Simulation summary

freestanding Hf₀.₅Zr₀.₅O₂ membrane with (100) faces and 6 cation layers, derived from the polar oIII polymorph (Pca2_1), slab with 2 additional O per side in a 26 Å² cell forming surface peroxide, c as the polar axis, Hf planes alternating with Zr planes | r²SCAN+rVV10 (remark: not checked against measurements; the k-mesh can miss a band edge) | ionization potential of the positively poled surface: 7.79 eV | IP (P⁻ surface): 7.94 eV | EA of the positively polarized surface: 4.52 eV | electron affinity of the negative polar surface: 4.67 eV | theoretical band gap (counting any surface states): 3.28 eV
second transition state in the aqueous cleavage of the Ti-N bond of Ti(NH2)3-NHTi(NH2)3 (a cluster model of a nitrogen-rich nitride of Ti) by HF with H3O⁺, 3 further explicit waters, etchant at 1 mol/L, its parts already together, a path on which the metal first binds the new group; at this point: 2 H transfers | ωB97M-V/SMD//B3LYP-D4 | Wiberg bond order between the central Ti and the leaving N: 0.46 | intrinsic atomic orbital (IAO) charge on the Ti center: 1.39 e | leaving-nitrogen IAO charge: -0.89 e
Si-doped wurtzite Al₀.₇₅Sc₀.₂₅N with Si on 18.8% of cation sites and charge-compensating vacancies on 6.25% of cation sites, no applied stress, one SQS realization with cell contents Al₂₄Sc₁₂Si₉N₄₈, uniformly poled (one domain) | r²SCAN+rVV10 (remark: not checked against measurements) | elastic constant C11: 311 GPa | elastic constant C12: 146 GPa | elastic constant C13: 113 GPa | elastic constant C33: 209 GPa | elastic constant C44: 105 GPa
AlMe3 adsorbed on a free monolayer of MoS2, intact molecule, surface coverage 0.72 nm^-2 | r²SCAN+rVV10 | shortest adsorbate–surface Al–S distance: 2.80 Å
Si in Fd3̄m, 30° Shockley partial dislocation with an Ni interstitial, Burgers vector 1/6⟨112⟩, line along ⟨110⟩, glide plane (111), core structure: glide set, with its core atoms paired along the line, one defect per 15.4 Å of line | HSE06 on r²SCAN geometries (remark: not checked against measurements) | stable q (core site, EF − EV = Eg/2): 0.00 e | stable q (bulk site, EF − EV = Eg/2): 0.00 e
reaction of HF with SiHF₂(GeH₃) in water to give SiF₃(GeH₃) and H₂, 1 M in pure H2O, no dissociation, no explicit solvent waters | ωB97M-V/SMD//B3LYP-D4 (remark: checked against only a few measurements; the continuum hydrates HF too weakly) | ΔrG(25 °C): -121.8 kJ/mol | reaction electronic energy: -118.0 kJ/mol
anatase TiO2 in I41/amd, As on O's site | DFT-r2SCAN | Q_Bader(As), q = +7: 2.91 e | Q_Bader(As), q = +5: 1.78 e | Q_Bader(As), q = -1: -0.73 e
amorphous indium-zinc oxide (1:1 In:Zn), O atom (bonded to 4 Zn; 3.96 Å from the defect) at interstitial H (charge -1; as a hydroxyl; nearest metals Zn at 2.4 Å, Zn at 2.6 Å, Zn at 2.7 Å, Zn at 2.7 Å and Zn at 2.9 Å) | DFT-r2SCAN (remark: not checked against measurements; a learned potential made the glass; it may ionize in a larger cell; metals trap two of the electrons, and in HSE06 such forms are almost never as stable as charge +1; includes a lasting rearrangement of the glass; without the cell's charged background, about 0.2 eV higher per unit of positive charge; with the core hole its sign may differ) | O 1s XPS binding energy shift (initial-state approximation) referenced to the mean of all O sites in the defect-free film: 0.45 eV | change in the atom's initial-state O 1s binding energy on introducing the defect: 0.16 eV
single H atom trapped in an O vacancy in low-density amorphous InGaZnO₄ (4.75 g cm⁻³) | HISS (remark: a learned potential made the glass; not checked against measurements) | spread (1σ) over sites in the reaction energy per H of H₂ gas filling the vacancy, with charge 0 empty and +1 filled and the Fermi energy at the CBM: 0.52 eV | spread (1σ) over sites in the reaction energy per H of H₂ gas filling the vacancy, with charge +2 empty and +1 filled and the Fermi energy at the CBM: 0.52 eV
wurtzite GaN with Li on 12.5% of the cation sites and Ti on 25% of the cation sites, stress-free, one quasi-random Ga30Ti12Li6N48 cell, single domain | DFT-HSE06 (remark: not checked against measurements) | piezoelectric stress constant e31: -0.37 C/m2 | piezoelectric stress constant e15: -0.12 C/m2 | effective e31 of a clamped film: -0.77 C/m2
gas-phase reaction WO₂H⁻ → W(O)H⁻ + O | ωB97M-V//ωB97X-D3(BJ) (remark: not checked against measurements; a ground state's spin is unsure; spin-contaminated) | reaction energy for dissociation at 0 K: 7.94 eV
the reaction HI* + O* → OH* + I* on Al/Ni-terminated NiAl(110) | optB88-vdW//rev-vdW-DF2 (remark: the same calculation in rev-vdW-DF2 missed its lab check; no saddle, as the path falls straight to the products; the top lies below the separated reactants or products) | E_max(proposed path) − ΣE(separately adsorbed reactants): -0.02 eV